DFT results

* TaNbW2C2 [P3m1]: r2SCAN-L DOS near E_F (about ±0.2 eV) 0.347 states/eV per atom